Computed values

According to r2SCAN+rVV10, an otherwise bare amorphous HfO2 slab carrying 2.5 adsorbed HF per nm² (A = 1.20 nm² per surface cell) (remark: a rebuilt layer, which a real surface needn't reach; one patch of a glass that a learned potential made) has a pre-modification mean Bader charge of surface O that becomes bonded to 1 added H of -1.28 e, a mean Bader charge of surface O bonded to 1 added H, after modification of -1.30 e, an average backbond length to Hf before the modification for surface O bound to 1 of the added H (intact backbonds only) of 1.980 Å and a mean O–Hf back-bond length after modification, intact back bonds of surface O bonded to 1 added H of 2.258 Å.
At the r2SCAN+rVV10 level, F adsorbed on clean Ir(111), coverage 15.7 nm⁻² (A = 0.76 nm² per surface cell) shows a pre-modification mean Bader charge of surface Ir that becomes bonded to 1 added F of -0.07 e, a mean Bader charge of surface Ir bonded to 1 added F, after modification of 0.46 e, an average backbond length to Ir before the modification for surface Ir bound to 1 of the added F (intact backbonds only) of 2.699 Å and an average backbond length to Ir after the modification for surface Ir bound to 1 of the added F (intact backbonds only) of 2.689 Å.
At the r2SCAN+rVV10 level, N adsorbed on clean Mo(110), coverage 10.7 nm⁻² (A = 0.84 nm² per surface cell) (remark: a rebuilt layer, which a real surface needn't reach) shows a mean Bader charge on the unmodified surface, lifted Mo bonded to 3 added N of -0.07 e, a mean Bader charge of lifted surface Mo bonded to 3 N from the added atoms, after modification of 1.42 e, an avg. d(Mo–Mo) of intact backbonds before modification (lifted surface Mo bound to 3 added N) of 2.723 Å and a final (post-modification) average length of the surviving Mo–Mo back bonds of a lifted surface Mo that has gained 3 N from the added atoms of 2.726 Å.
According to r2SCAN+rVV10, F adsorbed on clean Al(100), coverage 0.8 nm⁻² (A = 1.27 nm² per surface cell) has a pre-modification mean Bader charge of surface Al that becomes bonded to 1 added F of 0.00 e, a mean Bader charge of surface Al bonded to 1 added F, after modification of 0.55 e, an average backbond length to Al before the modification for surface Al bound to 1 of the added F (intact backbonds only) of 2.840 Å and an average backbond length to Al after the modification for surface Al bound to 1 of the added F (intact backbonds only) of 2.868 Å.
At the r2SCAN+rVV10 level, a rearranged form of amorphous InGaZnO4 with OH, after replacing 5.2 OH per nm² by Br (1.16 nm² cell) (remark: a rebuilt layer, which a real surface needn't reach; one patch of a glass that a learned potential made) shows a pre-modification mean Bader charge of surface Zn that becomes bonded to 1 added Br of 1.34 e, a mean Bader charge of surface Zn bonded to 1 added Br, after modification of 1.26 e, an average backbond length to O before the modification for surface Zn bound to 1 of the added Br (intact backbonds only) of 2.008 Å and a mean Zn–O back-bond length after modification, intact back bonds of surface Zn bonded to 1 added Br of 1.931 Å.
At the r2SCAN+rVV10 level, silanol-terminated α-cristobalite SiO2(101) (4.9 single silanols/nm²) with 3.7 OH/nm² replaced by Cl (A = 1.63 nm² per surface cell) shows a pre-modification mean Bader charge of surface Si that becomes bonded to 1 added Cl of 3.35 e, a mean Bader charge of surface Si bonded to 1 added Cl, after modification of 3.30 e, an average backbond length to O before the modification for surface Si bound to 1 of the added Cl (intact backbonds only) of 1.618 Å and a mean Si–O back-bond length after modification, intact back bonds of surface Si bonded to 1 added Cl of 1.611 Å.
According to r2SCAN+rVV10, a slab of GaN(0001) passivated with OH on ¾ of its uppermost Ga atoms and H2O on the remaining ¼, at an added HCl coverage of 3.8 per nm² (A = 1.05 nm² per surface cell) (remark: a rebuilt layer, which a real surface needn't reach; the polar slab has an unscreened field; the starting surface has a lower form) has a pre-modification mean Bader charge of surface N that becomes bonded to 1 added H of -1.66 e, a mean Bader charge of surface N bonded to 1 added H, after modification of -1.51 e, an average backbond length to Ga before the modification for surface N bound to 1 of the added H (intact backbonds only) of 1.939 Å and a mean N–Ga back-bond length after modification, intact back bonds of surface N bonded to 1 added H of 1.940 Å.
According to r2SCAN+rVV10, bare buckled-dimer Ge(100), p(2×2) cell, following oxygen adsorption to 9.4 × 10¹⁴ cm⁻² (A = 1.28 nm² per surface cell) (remark: a rebuilt layer, which a real surface needn't reach) has a mean Bader charge on the unmodified surface, lifted Ge bonded to 2 added O of 0.03 e and a mean Bader charge of lifted surface Ge bonded to 2 O from the added atoms, after modification of 1.33 e.
At the r2SCAN+rVV10 level, fluorinated bixbyite In2O3(111), with 3.4 bridging F per nm², after adsorbing 1.1 HF per nm² (1.78 nm² cell) (remark: a rebuilt layer, which a real surface needn't reach) shows a pre-modification mean Bader charge of surface O that becomes bonded to 1 added H of -1.25 e, a mean Bader charge of surface O bonded to 1 added H, after modification of -1.27 e, an average backbond length to In before the modification for surface O bound to 1 of the added H (intact backbonds only) of 2.134 Å and a mean O–In back-bond length after modification, intact back bonds of surface O bonded to 1 added H of 2.154 Å.
According to r2SCAN+rVV10, Si(111) bearing one H per top Si atom, following adsorption of 3.5 HCl per nm² (A = 1.15 nm² per surface cell) (remark: a rebuilt layer, which a real surface needn't reach) has a pre-modification mean Bader charge of surface Si that becomes bonded to 1 added H of -0.01 e, a mean Bader charge of surface Si bonded to 1 added H, after modification of 0.69 e, an average backbond length to Si before the modification for surface Si bound to 1 of the added H (intact backbonds only) of 2.351 Å and an average backbond length to Si after the modification for surface Si bound to 1 of the added H (intact backbonds only) of 2.340 Å.
According to r2SCAN+rVV10, hydroxylated α-Al2O3(0001) with 15.3 bridge-bonded OH per nm², in which 10.2 OH per nm² have been substituted by F (A = 1.37 nm² per surface cell) has a pre-modification mean Bader charge of surface Al that becomes bonded to 2 added F of 2.60 e, a mean Bader charge of surface Al bonded to 2 added F, after modification of 2.61 e, an average backbond length to O before the modification for surface Al bound to 2 of the added F (intact backbonds only) of 1.900 Å and a mean Al–O back-bond length after modification, intact back bonds of surface Al bonded to 2 added F of 1.885 Å.
At the r2SCAN+rVV10 level, Br adsorbed on clean Cu(110), coverage 16.7 nm⁻² (A = 0.72 nm² per surface cell) (remark: a rebuilt layer, which a real surface needn't reach) shows a pre-modification mean Bader charge of surface Cu that becomes bonded to 2 added Br of -0.01 e, a mean Bader charge of surface Cu bonded to 2 added Br, after modification of 0.31 e, an average backbond length to Cu before the modification for surface Cu bound to 2 of the added Br (intact backbonds only) of 2.493 Å and an average backbond length to Cu after the modification for surface Cu bound to 2 of the added Br (intact backbonds only) of 2.564 Å.